Simulation summary

FeBiTeO6 (P-31c) by r²SCAN+U → largest atomic magnetic moment 4.01 μ_B, magnetization 0.00 T, lowest energy among non-FM spin configurations, referenced to FM -4 meV per magnetic atom
Al5Tc2 (C2/m) by r²SCAN (remark: the magnetic order is undecided) → largest atomic magnetic moment 0.43 μ_B, magnetization 0.11 T, modulus of the electron spin polarization P(EF) 75 %, lowest energy among non-FM spin configurations, referenced to FM 1 meV per magnetic atom
Cu2NpSi2 (I4/mmm) by r²SCAN (remark: the magnetic order is undecided) → largest atomic magnetic moment 3.60 μ_B, magnetization 0.57 T, modulus of the electron spin polarization P(EF) 38 %, lowest energy among non-FM spin configurations, referenced to FM 2 meV per magnetic atom; vs experimental value: ordered moment = 2 μB (ThCr2Si2 type, for Np)
RuCrCa2O6 (P21/c) by r²SCAN → largest atomic magnetic moment 2.07 μ_B, magnetization 0.00 T, modulus of the electron spin polarization P(EF) 100 %, lowest energy among non-FM spin configurations, referenced to FM -84 meV per magnetic atom